Computed values

Compound, Space group, Case, Theory, Result
La5YO9, "R3, No. 146", "+3.6% biaxial strain in the (0001) plane, other dimensions held", DFT-PBE, mean nearest-neighbor separation 2.382 Å; min. La–1NN distance 2.375 Å; longest La–neighbour distance in the first coordination sphere 2.918 Å
GaAl7As8, "C2/m, No. 12", "-2.25% uniaxial strain along [100], other dimensions held", DFT-PBEsol, mean nearest-neighbor separation 2.603 Å; min. Al–1NN distance 2.593 Å; longest Al–neighbour distance in the first coordination sphere 2.928 Å
MoSSe, -, "ultrathin sheet, -0.8% uniaxial strain in its plane, at right angles to a shortest lattice vector", DFT (LDA), mean nearest-neighbor separation 2.418 Å; distance between the outermost atomic planes 3.223 Å; min. Se–1NN distance 2.495 Å; longest Se–neighbour distance in the first coordination sphere 2.501 Å; in-plane strain perpendicular to the loading direction 0.183 %
Mg2Ge, Fm-3m, on the lattice of Mg2Sn, DFT-r2SCAN, mean nearest-neighbor separation 2.922 Å; average nearest-neighbor distance at the 8-coordinate Ge site 2.922 Å
rubidium germanium triiodide, "Pm-3m, No. 221", on the lattice of CsGeI3, DFT-r2SCAN, mean nearest-neighbor separation 3.227 Å; average nearest-neighbor distance at the 12-coordinate Rb site 4.215 Å
monoclinic zinc tungsten oxide, -, +3% shear strain between [100] and [010], DFT-PBEsol, mean nearest-neighbor separation 1.877 Å; min. Zn–1NN distance 2.019 Å; longest Zn–neighbour distance in the first coordination sphere 2.250 Å
SnMoS4, P-6m2, "+2.4% biaxial strain in the (0001) plane, other dimensions held", rev-vdW-DF2, mean nearest-neighbor separation 2.539 Å; min. Sn–1NN distance 2.586 Å; longest Sn–neighbour distance in the first coordination sphere 2.586 Å
Sn3STe2, "P-3m1, No. 164", on the lattice of Pb3STe2, DFT-PBE, mean nearest-neighbor separation 3.157 Å; average nearest-neighbor distance at the 6-coordinate Sn site 3.192 Å